Q: What does SevenNet-l3i5 (machine-learned potential) give for ordered Mg0.375Zn0.625O (space group Pm, No. 6) (Pm-type order, 54% pairs of dissimilar atoms)?
A: The configurational energy relative to the ordered Pm structure containing 42% unlike pairs is -0.130 meV per atom.